Within r²SCAN, the Vac_Pt⁰ defect in Ti₃Pt₂NiSi₃ [Imm2] (36 atoms per supercell, pure elements as reference) is found to have a formation energy of 3.47 eV. MgTiAuAg [F-43m] was studied in GGA-PBEsol, where its cell volume per atom equals 16.8 Å^3/atom.